* lutetium tetraboride [P4/mbm, No. 127]: DFT (LDA) density of states N(E) averaged over approximately E_F ± 0.4 eV 0.102 states/eV per atom
* La10Ge3Si3 [P-62m]: rev-vdW-DF2 density of states N(E) averaged over approximately E_F ± 0.4 eV 0.992 states/eV per atom
* Mo3 S8 Sn1 [Imm2, No. 44], (010)-plane biaxial strain: +2.25%, cell clamped out of plane: PBE+D3(BJ) density of states N(E) averaged over approximately E_F ± 0.4 eV 0.223 states/eV per atom, E(ε) − E(0) 12.66 meV/atom, mean in-plane stress σ_∥ (positive = tensile) 4.630 GPa
* HfTiNbN3 [P-3m1], -3% uniaxial strain along [0001]: DFT-PBEsol density of states N(E) averaged over approximately E_F ± 0.4 eV 0.388 states/eV per atom, E(ε) − E(0) 8.880 meV/atom, axial stress under uniaxial loading (tensile positive) -9.576 GPa
* C1 Hf6 N5 [C2/m, No. 12], ε_[100] = -0.8%, uniaxial: DFT-PBEsol density of states N(E) averaged over approximately E_F ± 0.4 eV 0.255 states/eV per atom
* Li1 Nb2 O4 [Fd-3m, No. 227]: DFT-PBEsol density of states N(E) averaged over approximately E_F ± 0.4 eV 0.415 states/eV per atom
* Ti2Re2S7Se [P3m1]: PBE+D3(BJ) (remark: doubtful) density of states N(E) averaged over approximately E_F ± 0.4 eV 0.566 states/eV per atom
* Al3 B3 P1 Sb5 [P3m1, No. 156]: PW91 density of states N(E) averaged over approximately E_F ± 0.4 eV 0.101 states/eV per atom
* Mo2 Nb1 S8 Ta1 [Imm2, No. 44]: rev-vdW-DF2 (remark: doubtful) density of states N(E) averaged over approximately E_F ± 0.4 eV 0.345 states/eV per atom
* Mo6 S8 Tl1 [R-3, No. 148]: DFT-PBEsol density of states N(E) averaged over approximately E_F ± 0.4 eV 0.546 states/eV per atom
* Ca1 Co5 Hf1 Ni5 [Cmm2, No. 35], ε_[010] = -1.2%, uniaxial: DFT (LDA) density of states N(E) averaged over approximately E_F ± 0.4 eV 1.340 states/eV per atom, spin polarisation near the Fermi level -41.37 %, largest atomic spin magnetic moment 1.318 Bohr magnetons, E(ε) − E(0) 1.277 meV/atom, axial stress under uniaxial loading (tensile positive) -2.636 GPa
* B5 P6 Sc1 [Amm2, No. 38], in the unit cell of AlB5P6: r²SCAN+D3(BJ) density of states N(E) averaged over approximately E_F ± 0.4 eV 0.139 states/eV per atom
* As8 S1 Se3 [P3m1, No. 156]: DFT (LDA) density of states N(E) averaged over approximately E_F ± 0.4 eV 0.386 states/eV per atom
* TiCo4Al8 [I4/mmm]: MS2 density of states N(E) averaged over approximately E_F ± 0.4 eV 0.581 states/eV per atom
* GeC [Pm]: optB88-vdW density of states N(E) averaged over approximately E_F ± 0.4 eV 0.213 states/eV per atom
* Fe9Co7 [Pm-3m], -0.8% uniaxial strain along [110]: DFT-PBE density of states N(E) averaged over approximately E_F ± 0.4 eV 0.629 states/eV per atom, spin polarisation near the Fermi level -45.26 %, largest atomic spin magnetic moment 2.759 Bohr magnetons, E(ε) − E(0) 0.622 meV/atom, axial stress under uniaxial loading (tensile positive) -2.085 GPa
* Mo1 N2 W1 [Cm, No. 8]: DFT-PBE density of states N(E) averaged over approximately E_F ± 0.4 eV 0.397 states/eV per atom
* Hg1 Mn1 S1 Se1 [R3m, No. 160], in the unit cell of CdMnSSe: PBE+rVV10L density of states N(E) averaged over approximately E_F ± 0.4 eV 0.498 states/eV per atom, largest atomic spin magnetic moment 3.700 Bohr magnetons
* MnFe2Pd3Ni6 [Pmm2], +2.4% biaxial strain in the (001) plane, other dimensions held: DFT-PBEsol density of states N(E) averaged over approximately E_F ± 0.4 eV 0.827 states/eV per atom, spin polarisation near the Fermi level -45.96 %, largest atomic spin magnetic moment 3.530 Bohr magnetons, E(ε) − E(0) 18.09 meV/atom, mean in-plane stress σ_∥ (positive = tensile) 9.512 GPa
* Mo3Nb3Al2C4 [P-3m1]: LAK density of states N(E) averaged over approximately E_F ± 0.4 eV 0.488 states/eV per atom
* Br1 N1 Pd2 [P42, No. 77]: DFT-PBE density of states N(E) averaged over approximately E_F ± 0.4 eV 0.605 states/eV per atom
* SrW6O18 [P6/mmm]: DFT-PBE density of states N(E) averaged over approximately E_F ± 0.4 eV 0.164 states/eV per atom
* Co1 K2 Se2 [Ibam, No. 72], FM ordering: DFT-PBEsol density of states N(E) averaged over approximately E_F ± 0.4 eV 0.645 states/eV per atom, spin polarisation near the Fermi level -70.78 %, largest atomic spin magnetic moment 2.138 Bohr magnetons
* hafnium monosilicide [P63/mmc, No. 194], starting model isostructural with NiAs: DFT-PBEsol density of states N(E) averaged over approximately E_F ± 0.4 eV 0.334 states/eV per atom
* As2 Hf1 Os2 Ti1 [Amm2, No. 38], (100) biaxial strain, ε = -0.5%: DFT (LDA) (remark: doubtful: the average over energy may be far from the value at the Fermi level itself, and can even change the other way) density of states N(E) averaged over approximately E_F ± 0.4 eV 0.559 states/eV per atom
* Cu1 In1 Ni1 [P3m1, No. 156], under an applied pressure of 5 GPa: DFT-PBEsol density of states N(E) averaged over approximately E_F ± 0.4 eV 0.489 states/eV per atom
* Fe1 Mn1 Ni9 Pt1 [P4mm, No. 99], under +4.5% shear between [001] and [110]: DFT-PBE density of states N(E) averaged over approximately E_F ± 0.4 eV 1.091 states/eV per atom, spin polarisation near the Fermi level -38.59 %, largest atomic spin magnetic moment 3.136 Bohr magnetons
* hexagonal close-packed nickel, spin-paired calculation: revTPSS (remark: doubtful: the average over energy may be far from the value at the Fermi level itself, and can even change the other way) density of states N(E) averaged over approximately E_F ± 0.4 eV 2.222 states/eV per atom
* Ba3 Se9 Ti2 Zr1 [P4mm, No. 99]: DFT-PBEsol density of states N(E) averaged over approximately E_F ± 0.4 eV 0.269 states/eV per atom
* Co1 Fe6 Mn1 [I4/mmm, No. 139]: DFT-PBE density of states N(E) averaged over approximately E_F ± 0.4 eV 0.982 states/eV per atom, spin polarisation near the Fermi level 30.89 %, largest atomic spin magnetic moment 2.291 Bohr magnetons, energy per atom referenced to the P4/mmm-ordered phase with 0% unlike pairs 13.03 meV/atom
* Ge1 Sn1 [Cm, No. 8]: DFT-PBE density of states N(E) averaged over approximately E_F ± 0.4 eV 0.155 states/eV per atom
* Hf1 Mo1 S8 Zr2 [C2/m, No. 12]: revPBE density of states N(E) averaged over approximately E_F ± 0.4 eV 0.364 states/eV per atom, spin polarisation near the Fermi level 33.02 %, largest atomic spin magnetic moment 0.959 Bohr magnetons